DFT results

PBEsol gives the (001) Pb<sub>2</sub>SSe surface in P4/nmm (film 12.3 angstroms in thickness) a CBM depth below vacuum of 3.6 eV. HSE06 predicts that neutral antisite Zr on the Ga sublattice in ZrCuGa in F-43m (simulation box of 48 atoms) has an electronic density of states near the Fermi level (within about 0.4 eV) of 0.227 states/eV per atom. HSE06 gives Se replacing As (next to 3 Al and 1 Ga) in GaAl<sub>5</sub>As<sub>3</sub>Sb<sub>3</sub> in P3m1 (on 1 of 12 sublattice sites) (remark: doubtful) a substitution energy E<sub>sub</sub> of 0.6 eV. r²SCAN gives Nb replacing Ta (next to 13 Ta and 1 Te) in a sheet of Ta<sub>5</sub>Te<sub>2</sub> (on 1 of 20 sublattice sites) a work function φ of 3.8 eV. BEEF-vdW gives Ga replacing Zn (site 1 of 2) in Ti<sub>12</sub>AgZn<sub>3</sub> in P4/mmm (on 1 of 6 sublattice sites) (remark: doubtful: it includes the strain energy of another functional's geometry) a substitution energy E<sub>sub</sub> of -1.0 eV. r²SCAN+rVV10 gives Ge replacing Ga in Y<sub>5</sub>Ru<sub>2</sub>Ga in Fmmm (on 1 of 4 sublattice sites) a substitution energy E<sub>sub</sub> of -0.6 eV. r²SCAN gives neutral antisite Al on the In sublattice (site 4 of 4) in In<sub>2</sub>AlPSb<sub>2</sub> in P3m1 (simulation box of 48 atoms) an avg. 1NN radial relaxation around the defect (+ outward, − inward) of -0.129 angstrom and a largest displacement magnitude among host-lattice atoms of 0.138 angstrom. AM05 predicts that a neutral Nb vacancy (14-fold site) in Ta<sub>2</sub>Nb<sub>2</sub>W<sub>7</sub>Mo in P3m1 (simulation box of 36 atoms) has an electronic density of states near the Fermi level (within about 0.4 eV) of 0.572 states/eV per atom. HSE06 gives the (001) surface of KZrF5 in Immm (9.1 Å film) a CBM depth below vacuum of 2.8 eV. r²SCAN+SOC gives Al replacing Mo in β-molybdenum diboride (on 1 of 8 sublattice sites) a substitution energy E<sub>sub</sub> of 1.6 eV. HSE06 predicts that a neutral In-on-Ag antisite (site 3 of 3) in Au5Ag3In6Sn2 in Pmm2 (32-atom cell) has an electronic density of states near the Fermi level (within about 0.4 eV) of 0.268 states/eV per atom. optPBE-vdW predicts that the (10-10) UOs<sub>2</sub> surface in P6<sub>3</sub>/mmc (film 14.0 angstroms in thickness) has a work function φ of 4.1 eV. WC predicts that Pb<sub>5</sub>Se<sub>4</sub>Te in I4/mmm (remark: doubtful: the gap is so narrow that the bands may be inverted) has a directionally averaged hole effective mass (harmonic mean) of 0.138 m_0. r²SCAN+SOC gives the (10-10) Sc<sub>6</sub>PdSi<sub>2</sub> surface in P-62m (film 6.3 angstroms in thickness) a work function φ of 3.0 eV. r²SCAN predicts that Sn replacing Al in InAlS<sub>2</sub> in Ima2 (on 1 of 8 sublattice sites) has a substitution energy E<sub>sub</sub> of 3.1 eV. r²SCAN+SOC gives a neutral Ga vacancy in Ti<sub>2</sub>GaGe<sub>3</sub> in Amm2 (simulation box of 54 atoms) an electronic density of states near the Fermi level (within about 0.4 eV) of 0.376 states/eV per atom. HSE06 gives the (11-20) surface of Hf3N in P6322 (8.3 Å film) a work function φ of 3.4 eV. r²SCAN+SOC gives a neutral C vacancy (site 2 of 4) in Ge<sub>2</sub>Si<sub>3</sub>C<sub>2</sub> in Cm (42 atoms per supercell, pure elements as reference) (remark: doubtful: it includes the strain energy of another functional's geometry) an E<sub>f</sub> of -0.2 eV. PBEsol+D3(BJ) predicts that Ge substituting for O in wurtzite BeO in P63mc (1 in 24) has a total spin magnetic moment of the cell of 2 μ_B and a max. atomic spin moment m<sub>s</sub> of 0.273 μ_B. rev-vdW-DF2 gives a sheet of InGaSe2 in P3m1 (1 layer) a formation energy per atom of -0.4 eV per atom. LDA predicts that the (010) surface of Ca3Al2Si2 in Immm (6.7 Å film) has a work function φ of 3.4 eV. mBEEF predicts that Ag<sub>9</sub>In<sub>2</sub>Bi in P4/mmm has an electronic density of states near the Fermi level (within about 0.4 eV) of 0.281 states/eV per atom. HSE06 predicts that the (100) WPt<sub>4</sub>Cu<sub>3</sub> surface in I4/mmm (film 7.8 angstroms in thickness) has a work function φ of 5.0 eV. TM predicts that a (110) surface slab of TiIrO<sub>4</sub> (t<sub>film</sub> ≈ 9 Å, surface ∥ parent {100}_tet, Se replacing the outermost O) has a work function φ of 5.4 eV.